Simulation summary

* amorphous indium gallium zinc oxide with an atomic ratio of In:Ga:Zn = 1:2:1, O atom (neighbours Zn at 1.94 Å (which has 4 O), Ga at 1.98 Å (5 O), Zn at 2.08 Å (4 O), Ga at 2.15 Å (5 O); 2.52 Å from the defect) at an O vacancy (charge +2; the missing O was bonded to 1 In and 2 Zn; nearest metals Zn at 2.0 Å, In at 2.0 Å, Zn at 2.1 Å, Ga at 3.5 Å and In at 3.7 Å), 1 eV broadening, energies calibrated against the measured ZnO peak: LAK with a full core hole on r²SCAN geometries (remark: not checked against measurements; a learned potential made the glass; includes a lasting rearrangement of the glass) absolute height of the 1st of 2 peaks in the oxygen K-edge absorption spectrum 1.35 Mb, O K-edge XANES peak height (absolute cross section, 2nd of 2 peaks) 0.62 Mb
* 4H-SiC (space group P63mc), C on Si's site next to interstitial F, on the hexagonal site of Si, net spin 1 μB at charge 0 and 0 μB at charge -1, in a metastable form at charge -1: DD-r²SCAN (remark: one charge is never the lowest (negative U); the pair isn't bound at some charges) generalized coordinate change ΔQ, charge states 0/-1 2.39 amu^½ Å, ΔR_max between charge states 0 and -1 0.38 Å
* zinc-blende BP (space group F-43m), Sn on P's site, charge -1: r²SCAN + T-matrix (remark: not checked against measurements) lowest resonant phonon-scattering frequency, sharp or broad, from the scattering phase shifts 4.5 THz
* CH2OH* → HCHO* + H* step on the (101) face of Al/Cu-terminated θ-CuAl2: RPBE//rev-vdW-DF2 activation energy from the adsorbed reactant 0.70 eV
* N on O's site near the interface of amorphous Al2O3 on amorphous In3GaZn2O8, 0.2 Å into the amorphous Al2O3 from interface 1, at a site bonded to 3 Al: hybrid DFT (HSE06) (remark: one site in one model; a metastable level; this method missed its lab check; includes rebonding) offset ΔQ of the potential energy minima in the configuration coordinate diagram, +1/0 10.8 amu^½ Å
* wurtzite CdSe (P63mc) with Ga on 6.25% of the Cd sites (1.1×10²¹ cm⁻³), periodic array of neutral dopants, at the undoped r2SCAN+rVV10 lattice, no spin-orbit coupling: LAK on r²SCAN geometries (remark: the same calculation in HSE06 missed its lab check) calculated doping-induced change in the separation of the host-like conduction and valence band edges -0.231 eV
* indium gallium oxide (amorphous, 2 In per 1 Ga), In atom (bonded to 6 O; 2.63 Å from the defect) at interstitial H (charge -1; as a hydroxyl; nearest metals In at 2.6 Å, In at 2.6 Å, In at 2.8 Å, In at 2.9 Å and In at 3.3 Å): DFT (r2SCAN) (remark: not checked against measurements; a learned potential made the glass; metals trap two of the electrons, and in HSE06 such forms are almost never as stable as charge +1; without the cell's charged background, about 0.2 eV higher per unit of positive charge; with the core hole its sign may differ) initial-state chemical shift of the In 1s binding energy from its mean in the defect-free film 0.17 eV, defect-induced initial-state shift in the In 1s binding energy of the same atom 0.20 eV
* adsorbed TaCl5 on hydroxylated bixbyite-type In2O3(111), 3.4 bridging OH/nm², molecular adsorption, coverage 0.56 nm⁻²: ωB97M-V//r²SCAN+rVV10 (remark: not checked against measurements; a bond of the surface opens) energy of adsorption, negative when adsorption is favorable -3.43 eV
* AlN (aluminum nitride), Ti-O pair (Ti_Al–O_N), charge +1, spin 1/2, about Cs symmetry, nucleus: Ti with 3 N at 1.94 to 2.07 Å and 1 O at 2.10 Å, part of the defect and with the most spin: r²SCAN on HSE06 geometries net unpaired spin inside the atomic Voronoi polyhedron 0.870 electrons
* amorphous SiO2 bearing 2.1 trimethylsiloxy groups and 2.1 OH groups per nm², etch step (*O)3Si(OSi(CH3)3) + H2O(g) → (*O)2Si(OH)(OSi(CH3)3) + *OH (H2O breaking the Si-O back bond), Si site, reactant r(Si-O) = 1.59, 1.61, 1.65, 1.65 Å, rupture of the 1.65 Å bond, A_cell = 1.45 nm²: r²SCAN+rVV10 (remark: one patch of a glass that a learned potential made; one site of one small amorphous model; charges from the smooth valence density) AIM atomic charge of the reacting Si at the TS geometry 3.22 e, AIM atomic charge of the reacting H at the TS geometry 0.70 e
* the reaction Ir(MeCp)(cod)* → Ir(cyclo[C(CH2)CHCHCHCH])(cod)* + H* on Ir(211) precovered with 7.7 O per nm², 1.82 nm² cell, cod: 1,5-cyclooctadiene: harmonic transition-state theory on r²SCAN+rVV10//rev-vdW-DF2 (remark: the same calculation in rev-vdW-DF2 missed its lab check on clean surfaces' barriers; may be too fast, as any rise to the separated fragments isn't counted) log10 of the reactive sticking coefficient at 300 °C, neglecting site blocking by the layer 0.0
* amorphous indium gallium zinc oxide with an atomic ratio of In:Ga:Zn = 3:2:1, 11 O atoms (those within 4 Å of the defect) at interstitial H (charge -1; as H on metal; nearest metals In at 1.8 Å, In at 2.2 Å, Ga at 3.0 Å, Zn at 3.6 Å and In at 3.7 Å): DFT (r2SCAN) (remark: not checked against measurements; a learned potential made the glass; usually not the lowest form at this charge; includes a lasting rearrangement of the glass; without the cell's charged background, about 0.2 eV higher per unit of positive charge) mean O 1s ΔBE (initial state, same atoms, defective minus defect-free) 0.05 eV